First-principles data

- Si(111), with one CH3 on each top Si atom, recoil ejection of CH3 from the surface, kick along the outward normal to the group CH3 as a whole, which has 1 C-Si bond to the surface and whose C lies 0.40 Å below the highest atom, 1.15 nm² cell at 0 K: r²SCAN molecular dynamics (remark: this method missed its lab check on differences between elements' cohesive energies; the threshold for a recoil of one of its atoms alone could be quite different) minimum recoil kinetic energy needed to escape the surface 3.59 eV, ratio of the threshold recoil energy Tth to the fixed-atom removal energy E_rem 1.04